DFT (r2SCAN) run on palladium monosilicide (space group No. 221), pressure: 3 GPa finished: shear modulus (Hill average) = 27.45 GPa, Young's modulus (Hill average) = 78.34 GPa, Poisson's ratio (Hill average) = 0.427, longitudinal speed of sound in a polycrystal = 5.168 km/s, transverse speed of sound in a polycrystal = 1.842 km/s, elastic Debye temperature = 259.8 K
rev-vdW-DF2 run on InSiTe3 (space group No. 162), shear strain of +4.5% between the [11-20] and [1-100] directions (remark: doubtful: the gap is so narrow that the bands may be crossed or inverted) finished: calculated smallest direct gap = 0.481 eV